PBEsol predicts that Ag2Cl6NaY [R3] has a formation energy of -1.49 eV atom⁻¹.
rVV10 gives Zr4PtIn3 [P4/mmm] (remark: doubtful: it includes the strain energy of another functional's geometry) a formation energy of -0.43 eV atom⁻¹.
HSE06 predicts that ordered ScAs0.5Sb0.5 [P4/mmm] (remark: doubtful: it includes the strain energy of another functional's geometry) has a formation energy of -1.31 eV atom⁻¹.
RPA@r2SCAN predicts that AgRu [P4/mmm] (remark: doubtful: it includes the strain energy of another functional's geometry) has a formation energy of 0.65 eV atom⁻¹.
rMS-RPBEl gives CoGeV [P63mc] a formation energy of -0.35 eV atom⁻¹.
PBEsol predicts that NbRu3TaW [P4mm] has a formation energy of -0.09 eV atom⁻¹.
r²SCAN predicts that Ba3Mn2O9Sc [P-3m1] has a formation energy of -2.77 eV atom⁻¹.
r²SCAN predicts that Pd7Sn3 [C2/m] has a formation energy of -0.49 eV atom⁻¹.
PBEsol gives Cu4Zn2SiGeO4Te4 [Amm2] a formation energy of -0.51 eV atom⁻¹.
MACE-MPA-0 (machine-learned potential) gives NiPdRh4Zr2 [Cmmm] a formation energy of -0.67 eV atom⁻¹.
PBEsol gives At2Cd [I-42d] a formation energy of -0.58 eV atom⁻¹.
rev-vdW-DF2 gives Nb2Se10Zr3 [C2/m] a formation energy of -1.14 eV atom⁻¹.
MS2 gives Au2Al2SeTe3 [C2] (remark: doubtful: it includes the strain energy of another functional's geometry) a formation energy of -0.33 eV atom⁻¹.
PBEsol predicts that Co6MoNi3Ti2 [R3m] has a formation energy of -0.29 eV atom⁻¹.
WC gives InS3Y4 [I4/mmm] (remark: doubtful: it includes the strain energy of another functional's geometry) a formation energy of -1.68 eV atom⁻¹.
HSE06 predicts that ordered Sn0.5Ge0.5S [R-3m] (remark: doubtful: it includes the strain energy of another functional's geometry) has a formation energy of -0.20 eV atom⁻¹.